Calculated properties

Task: estimate the DD-PBE0 on HSE06 geometries result for Hf on C's site in C [Fd-3m] (charge +1, spin 1/2, about Cs symmetry, nucleus: C with 4 C at 1.48 to 1.57 Å, 3.28 Å from the atom with the most spin, mean of 2 alike).
Answer: isotropic ¹³C hyperfine coupling a 10.3 MHz, axial ¹³C hyperfine coupling b (A∥ = a + 2b) 0.68 MHz and net spin on the atom (in its Voronoi cell) 0.005 electrons